Calculated properties

amorphous InGaZnO4 (cooled at 3 K/ps), O atom (bonded to 2 In and 1 Ga; to 1 In, 1 Ga and 1 Zn without the defect; 3.06 Å from the defect) at an O vacancy holding two H (charge +2; as one H on metal and a hydroxyl; the missing O was bonded to 2 In and 1 Zn; nearest metals In at 2.1 Å, Zn at 2.1 Å, In at 2.2 Å, Ga at 2.9 Å and Zn at 3.4 Å); r2SCAN meta-GGA (remark: such values missed their lab check; a learned potential made the glass); nuclear quadrupole coupling constant C_Q of ¹⁷O 5.56 MHz; quadrupolar asymmetry 0.14